First-principles data

With LAK on r²SCAN geometries, we obtain for an O atom (bonded to 1 Ga and 3 Zn; 3.19 Å from the defect) at an O vacancy holding one H (charge -1; as H on metal; the missing O was bonded to 3 In and 1 Zn; nearest metals Zn at 1.6 Å, In at 1.9 Å, In at 2.4 Å, In at 2.4 Å and Ga at 3.5 Å) in amorphous InGaZnO4 (remark: such values missed their lab check; a learned potential made the glass; metals trap two of the electrons, and in HSE06 such forms are almost never as stable as charge +1) a ¹⁷O C_Q of -2.81 MHz.